Calculated properties

Task: estimate the SevenNet-l3i5+D3(BJ) (machine-learned potential) result for CsCl-type AuCs (+2.4% strain along the [001] axis, no transverse cell relaxation).
Answer: lowest ω_opt(Γ) (< 0 if imaginary) 56.03 cm⁻¹

Task: estimate the r²SCAN+SOC result for orthorhombic WNbCN [Fdd2, orthorhombic] (remark: doubtful: it includes the strain energy of another functional's geometry).
Answer: E_f -0.65 eV per atom

Task: estimate the MACE-MPA-0 (machine-learned potential) result for trigonal YScN2 [P3m1, trigonal] (remark: doubtful).
Answer: E_f -1.68 eV per atom

Q: What does DFT (PBE) give for GdErV2O8 [I-4m2] (remark: doubtful: the run may have ended in a false, metastable or unconverged electronic or spin state)?
A: The calculated VBM–CBM gap is 0.00 eV.

Q: What does GW (G₀W₀@PBEsol) give for rhombohedral ordered CsCl0.5I0.5 [R-3m, rhombohedral]?
A: The calculated Eg (direct) is 6.360 eV.

Q: What does PET-OMat-S (machine-learned potential) give for cubic Co7Hf4Ge6 [Im-3m, cubic] ((110) biaxial strain, ε = -2.4%)?
A: The average volume per atom is 13.7 Å3/atom.

Q: What does DFT (PBEsol) give for an atomically thin sheet of ScInS3?
A: The EA is 5.87 eV.

Q: What does DFT (PBEsol) give for tetragonal Al2NiTa [I4/mmm, tetragonal] (at a pressure of 6 GPa)?
A: The electronic density of states near the Fermi level (within about 0.2 eV) is 0.758 states/eV per atom and the average vF is 2.811 10⁵ m/s.

Task: estimate the DFT (PBEsol) result for Mn2SSe [C2/m] (+0.8% uniaxial strain along [001]).
Answer: unit-cell parameter a 6.280 Å, unit-cell edge length b 3.652 Å, unit cell dimension c 6.393 Å, D_calc 5.320 g/cm³, average nearest-neighbour interatomic distance 2.542 Å and minimum first-shell distance around S 2.510 Å

Task: estimate the DFT (PBEsol) result for orthorhombic TaScB2 [Pmn2_1, orthorhombic] (ε_[010] = -1.5%, uniaxial).
Answer: unit-cell parameter a 3.143 Å, unit-cell edge length b 6.334 Å, unit cell dimension c 4.721 Å, D_calc 8.745 g/cm³, average nearest-neighbour interatomic distance 2.137 Å and minimum first-shell distance around Ta 2.370 Å

Q: What does DFT (PBEsol) give for Mg3CdO4 [Pm-3m] (+2% biaxial strain in the (001) plane)?
A: The average volume per atom is 10.9 Å3/atom.

Task: estimate the DFT (PBE) result for D022 Al3Ti [I4/mmm, tetragonal] (ε_[110] = -1.6%, uniaxial).
Answer: unit-cell parameter a 3.816 Å, unit cell dimension c 8.642 Å, D_calc 3.401 g/cm³, average nearest-neighbour interatomic distance 2.676 Å, minimum first-shell distance around Al 2.676 Å and largest Al–ligand distance in the first coordination shell 2.882 Å
Experiment gives unstrained Al3Ti (I4/mmm) a density of 3.36 g/cm³. Experiment gives unstrained Al3Ti (Al3Ti type (DO22), I4/mmm) a = 3.85, c = 8.6 Å.